DFT results

## bare Co(0001), O atom (in C11H10Co2O5; bonded to C; O-C 1.18 Å) of the adsorbed product of the step CCTBA → CO* + C11H10Co2O5* (CCTBA dissociates at its Co-C bond), coverage 1.19 per nm²
r2SCAN ΔSCF on r2SCAN+rVV10 geometries results
remark: not checked against measurements; the product may have lower forms
ΔE$_B$(O 1s) + Φ(adsorbate-free surface), relative to gaseous Co2(CO)6(HC≡CtBu), O bonded to C: -3.26 eV
initial-state part of the O 1s shift (relative to O bonded to C in gaseous CCTBA, after adding the adsorbate-free surface's work function): -0.44 eV
final-state (screening) part of the O 1s shift (relative to O bonded to C in gaseous CCTBA, after adding the adsorbate-free surface's work function): -2.82 eV